## monoclinic nickel diphosphide [C2/c, no. 15], (100)-oriented surface
RPBE results
adsorption energy of HCOO by RPBE: -0.55 eV

## Cd4Ti8N7 [P-3m1, no. 164]
DFT (r2SCAN) results
shear modulus: 99 GPa
Young's modulus: 246 GPa

## NaSbTeO6 [P-31c, no. 163], face: (0 0 1)
DFT (r2SCAN) results
mean surface energy of the equilibrium shape: 0.65 J/m²
share of the equilibrium shape on its main form of face: 52 %
flatness of the equilibrium shape: 2.92
elongation of the equilibrium shape: 1
sphericity of the equilibrium shape: 0.77
formation energy of a 5 nm particle: -1.381 eV per atom

## PtIn16Sn15O56 [R-3m, no. 166]
DFT (r2SCAN) results
net magnetic moment: 0.00 μB/atom

## barium metasilicate [P212121, no. 19]
DFT (r2SCAN) results
calculated least direct gap: 5.48 eV

## KCr2Te4 [P21/m]
r2SCAN+rVV10 results
remark: the magnetic order is undecided
largest atomic moment: 3.06 μB
magnetisation: 0.30 T
size of the spin polarisation at Fermi level: 41 %
lead of parallel spins over the best other order: 0.0 meV per magnetic atom

## Ba3PdV4(PO4)8 [C2, no. 5]
r2SCAN+U results
remark: the magnetic order is undecided
net magnetic moment: 0.04 μB/atom

## ordered Sn0.25Ge0.75Se2O6 [R-3, no. 148]
hybrid DFT (HSE06) results
calculated least direct gap: 5.16 eV
calculated band gap with spin-orbit coupling: 5.07 eV

## La9Si6O26 [P3, no. 143]
DFT (r2SCAN) results
formation energy: -3.48 eV/atom

## HgZnBeTe3 [Pmn21, no. 31]
r2SCAN+rVV10 results
net magnetic moment: 0.00 μB/atom

## SiPN [Pnma]
hybrid DFT (HSE06) results
calculated least direct gap: 2.56 eV

## ordered HfSiSb0.5As0.5 [Pmma, no. 51]
DFT (r2SCAN) results
volume: 18.8 Å³/atom